## AgCaCdY (F4̄3m, #216)
LDA results
ΔH_f: -0.35 eV per atom

## As₂BaTi (P6₃/mmc, #194)
r²SCAN results
ΔH_f: -1.10 eV per atom

## BC₂Mg₂ (I4/mmm, #139)
HSE results
ΔH_f: 0.20 eV per atom

## O₂Sc₂Te (P3̄m1, #164)
HSE results
remark: doubtful: it includes the strain energy of another functional's geometry
ΔH_f: -2.90 eV per atom

## InO₇Si₂Y (C2, #5)
r²SCAN results
ΔH_f: -3.04 eV per atom

## CaO (Cmcm)
PBEsol+D3(BJ) results
ΔH_f: -3.21 eV per atom
experiment: CaO (cubic, Fm-3m): formation enthalpy = -635.1 kJ/mol (298 K)

## Al₃CuMoNb (R3m, #160)
PET-OMAD-S (machine-learned potential) results
ΔH_f: -0.30 eV per atom

## Hf₃MgN₄ (Pm3̄m, #221)
OFR2 results
ΔH_f: -1.89 eV per atom

## AlAsGa₃Sb₃ (Pm, #6)
LDA results
remark: doubtful: it includes the strain energy of another functional's geometry
ΔH_f: -0.16 eV per atom

## Ca₂O₄Si (Fddd, #70)
MACE-MPA-0 (machine-learned potential) results
ΔH_f: -3.21 eV per atom
experiment: Ca2O4Si (orthorhombic): formation enthalpy = -2318 kJ/mol

## Be₂CdSSe₃Te₂Zn₃ (P1, #1)
PET-MAD-S 1.6+D3(BJ) (machine-learned potential) results
ΔH_f: -0.74 eV per atom

## ThCr2Si2-type Co₂Si₂Sr
HSE results
ΔH_f: -0.32 eV per atom

## Mg₃Se₄Zn (P4/mmm, #123)
SevenNet-l3i5 (machine-learned potential) results
ΔH_f: -1.01 eV per atom

## Br₂ClK (R3̄m, #166)
PET-OMAD-S (machine-learned potential) results
ΔH_f: -0.97 eV per atom

## CrInO₂ (R3̄m, #166)
HSE results
ΔH_f: -1.77 eV per atom

## CrB-type BNb
r2SCAN-L results
ΔH_f: -0.79 eV per atom

## Ag₃AuIn₂ (Pm, #6)
SOGGA11 results
ΔH_f: -0.07 eV per atom

## PbGe3Se2Te2 (Cm)
PET-OMat-S (machine-learned potential) results
ΔH_f: -0.23 eV per atom

## H₄KPd₂Rb₃ (Amm2, #38)
GGA-PBEsol results
ΔH_f: -0.22 eV per atom

## InB3Sb4 (P-4m2)
SCAN results
remark: doubtful: it includes the strain energy of another functional's geometry
ΔH_f: 0.42 eV per atom

## BeTe₃Zn₂ (Imm2, #44)
GGA-PBEsol results
ΔH_f: -0.38 eV per atom

## Nb₂NiPt₃ (C2, #5)
PET-OMat-S (machine-learned potential) results
ΔH_f: -0.59 eV per atom

## AgBrH₃N (P2₁/m, #11)
PET-MAD-S 1.6 (machine-learned potential) results
ΔH_f: -0.43 eV per atom

## Ag₃NO₃Se (R3c, #161)
MACE-MPA-0 (machine-learned potential) results
ΔH_f: -0.15 eV per atom

## AlCuRu (P4/nmm, #129)
optB88-vdW results
remark: doubtful: it includes the strain energy of another functional's geometry
ΔH_f: -0.26 eV per atom

## Bi₂Ga₃In₂N₃ (R3m, #160)
PET-MAD-S 1.6 (machine-learned potential) results
ΔH_f: -0.11 eV per atom

## Cu₂Ga₂HfIr₂Ti (P4̄m2, #115)
r²SCAN results
ΔH_f: -0.57 eV per atom

## CaCu₂Zn₂ (I4/mmm, #139)
LDA results
ΔH_f: -0.15 eV per atom

## InCdBiCl6 (P312)
r2SCAN+SOC results
ΔH_f: -1.14 eV per atom

## 2H-CuO₂Y
MACE-MPA-0 (machine-learned potential) results
ΔH_f: -2.51 eV per atom

## Al₂PSb (Pmn2₁, #31)
LDA results
remark: doubtful: it includes the strain energy of another functional's geometry
ΔH_f: -0.32 eV per atom

## BiO₄Y (P2/c, #13)
MACE-MPA-0 (machine-learned potential) results
ΔH_f: -2.17 eV per atom